clean Ru(0001), B atom (in B2H5; bonded to 3 H and B, and to 3 Ru of the surface) of reacted B2H6 (split into B2H5 (on Ru) and H (on Ru)), coverage 0.99 per nm² | PBEsol ΔSCF on r2SCAN+rVV10 geometries (remark: its lab check passed, but had no case like this; other products may be lower) | binding energy Eb of the boron 1s level with respect to the Fermi energy after calibration to one experimental line: 189.38 eV